* NbSi (Cmcm), wavelength: 1550, thickness: 10: PBEsol, from the optical spectrum plasma energy of the free electrons 5.40 eV
* GaIr5Mg2B2 (P4/mbm): r²SCAN, from the optical spectrum plasma energy of the free electrons 4.66 eV
* ZnBaGe (P6_3/mmc): r²SCAN+rVV10, from the optical spectrum plasma energy of the free electrons 1.92 eV
* Al8Ca3B12 (P4/mmm), wavelength: 555, thickness: 10: PBEsol, from the optical spectrum plasma energy of the free electrons 4.97 eV
* Au2AgLi (P4/mmm): r²SCAN, from the optical spectrum plasma energy of the free electrons 7.52 eV
* GaZnLi (P6_3/mmc): r²SCAN, from the optical spectrum plasma energy of the free electrons 7.07 eV
* NaLiSbBr4 (I-4m2): r²SCAN+rVV10, from the optical spectrum plasma energy of the free electrons 4.11 eV
* Zn3F7 (Pmmm), wavelength: 633, thickness: 10: PBEsol, from the optical spectrum plasma energy of the free electrons 2.14 eV